Computed values

Q: What does HSE06 give for LuBiO2Cl2 [P21/m]?
A: The calculated smallest direct band-gap energy E$_g$,dir is 5.17 eV.